{"compound": "polar orthorhombic ZrO2 (space group 29) with cation-site Lu at 6.25% and compensating O vacancies on 1.56% of the O sublattice", "system": "(001) film at -2% biaxial strain, one quasi-random Zr30Lu2O63 cell, uniform polarization reversal through the tetragonal structure", "method": "r²SCAN+rVV10", "mean travel of the anions relative to the cations [Å]": 0.564, "effective charge of an anion over its travel [e]": -2.05}
{"compound": "β-Si3N4", "space_group": "P63/m", "system": "O on N's site next to a vacancy of N, on the N site with 3 Si neighbours at a mean 1.73 Å and the N site with 3 Si neighbours at a mean 1.74 Å, net spin 0 μB at charge 0 and 1 μB at charge -1, in a metastable form at charge -1", "method": "HISS", "remark": "such values missed their lab check", "relaxation energy (charge 0, from the geometry of charge -1) [eV]": 1.08, "Huang Rhys factor (charge 0, from the geometry of charge -1)": 21, "effective phonon energy (charge 0, along the 0/-1 configuration coordinate) [meV]": 45, "relaxation energy (charge -1, from the geometry of charge 0) [eV]": 0.98, "Huang Rhys factor (charge -1, from the geometry of charge 0)": 19, "effective phonon energy (charge -1, along the 0/-1 configuration coordinate) [meV]": 43}
{"compound": "amorphous SiO2 with 2.1 OSiMe3 and 2.1 OH per nm²", "system": "C atom (in C5H9N2, which has no bond to the surface; bonded to H and 2 N) of reacted 1,3-dimethylimidazol-2-ylidene (turned into C5H9N2 (with H from the slab, with no bond to the surface)), coverage 0.69 per nm²", "method": "r²SCAN on r²SCAN+rVV10 geometries", "remark": "one small patch, and a learned potential made the glass; the surface is metastable, as it has a lower form; other products may be lower", "Bader charge of C (ground state) [e]": 1.01, "Bader charge of C (with the core hole, counting its charge) [e]": -0.16, "adsorbate's gain of Bader electrons with the core hole (which overstates the charge transfer)": 0.12}
{"compound": "a-InGaZnO (In:Ga:Zn = 10:1:1)", "system": "In atom (neighbours O at 2.09, 2.17, 2.19 and 2.22 Å; H at 1.74 Å; nearest metal In at 3.27 Å; 1.74 Å from the defect) at interstitial H (charge -1; as H on metal; nearest metals In at 1.7 Å, In at 2.0 Å, In at 3.1 Å, In at 3.5 Å and Ga at 3.7 Å)", "method": "HSE06 ΔSCF on r²SCAN geometries", "remark": "not checked against measurements; a learned potential made the glass; usually not the lowest form at this charge; without the cell's charged background, about 0.2 eV higher per unit of positive charge", "core-level In 3d binding-energy shift (relative to its element's mean in the defect-free film) [eV]": -0.06}
{"compound": "InP(110) at zero adsorbate coverage", "system": "etch step *InCl2 + Cl2(g) → *InCl2-Cl + Cl (on 1 P), where Cl is shared with In (Cl2 splitting its Cl-Cl bond; once the site has reacted with 2 Cl2), 1.47 nm² cell", "method": "r²SCAN+rVV10", "remark": "the reference surface relaxed to a lower form; the saddle covers only a later part of the step", "In-Cl distance at the transition state (a bond that the reaction forms) [Å]": 3.13, "Cl-Cl distance at the transition state (a bond that the reaction breaks) [Å]": 4.42, "lower bound on the transition state's imaginary frequency [cm-1]": 56}
{"compound": "reaction HfCpCl3* + SiI3* → HfCpCl2* + SiClI3* on Si-terminated HfSi(210) (axes b < c < a)", "method": "harmonic transition-state theory on optB88-vdW//rev-vdW-DF2", "remark": "the same calculation in rev-vdW-DF2 missed its lab check on barriers; an adsorbate has partly split; a pose with a barely broken bond is lower; the barrier may be too low, as DFT didn't follow the whole path", "log10 of the backward rate constant in s⁻¹ (300 °C, per site at unit coverages)": 0.9}
{"compound": "ordered Mg0.125Zn0.875Se", "space_group": "F-43m, #216", "system": "C_{i}, an ordered alloy, with the pure elements as reservoirs", "method": "HSE06", "remark": "a lower state may be missing; not checked against measurements", "formation energy with Fermi level at valence band top (charge -1) [eV]": 7.72, "formation energy with Fermi level at valence band top (charge -2) [eV]": 10.22}
{"compound": "hydroxylated (010) surface of β-Ga2O3, with terminal and bridging OH at 5.8 and 5.8 nm⁻² respectively", "system": "etch step *Ga + *OH + HI(g) → *Ga-I + H2O(g) (HI turning OH into H2O), 1.37 nm² cell", "method": "r²SCAN+rVV10", "remark": "not checked against measurements; a better way to the gas may need less", "desorption energy of the gaseous product [eV]": 1.41}
{"compound": "diamond cubic Si", "system": "O_{i}-Se_{Si} complex, in its lowest form at each charge", "method": "r2SCAN", "relaxation volume (charge 0) [Å³]": 15.0, "slope of the formation energy with tensile biaxial strain in the (001) plane (charge 0, minimum over orientations) [meV/%]": -134, "slope of the formation energy with tensile biaxial strain in the (001) plane (charge 0, maximum over orientations) [meV/%]": -75, "slope of the formation energy with tensile strain under uniaxial stress along [110] (charge 0, minimum over orientations) [meV/%]": -101, "slope of the formation energy with tensile strain under uniaxial stress along [110] (charge 0, maximum over orientations) [meV/%]": -19}
{"compound": "BeCu", "space_group": "Pm-3m, #221", "system": "cleavage along the (211) plane, cut between atomic planes 1.09 Å apart, with Cu and Be outermost on both sides", "method": "r2SCAN", "traction (at a rigid opening of 0.15 Å) [GPa]": 15.3, "traction (at a rigid opening of 0.3 Å) [GPa]": 23.5, "traction (at a rigid opening of 0.45 Å) [GPa]": 27.8, "traction (at a rigid opening of 0.6 Å) [GPa]": 29.1, "traction (at a rigid opening of 0.8 Å) [GPa]": 28.0, "traction (at a rigid opening of 1.05 Å) [GPa]": 24.7}
{"compound": "wurtzite AlN", "space_group": "P63mc, #186", "system": "Cr_{Al}, charge -2, spin 5/2, about C3v symmetry, nucleus: N with 3 Al at 1.82 Å and 1 Cr at 2.13 Å, 2.13 Å from the atom with the most spin", "method": "r²SCAN on HSE06 geometries", "quadrupole coupling eQVzz/h of ¹⁴N [MHz]": 0.12, "net spin on the atom (in its Voronoi cell) [electrons]": 0.071}
{"compound": "wurtzite Zn0.67Mg0.33O with Sn on 4.17% of the cation sites and compensating vacancies on 4.17% of the cation sites", "system": "stress-free, one quasi-random Zn28Mg16Sn2O48 cell, lowest unconstrained path found for polarization reversal in 48 formula units", "method": "LDA", "remark": "not checked against measurements", "switching barrier [meV per formula unit]": 15.6}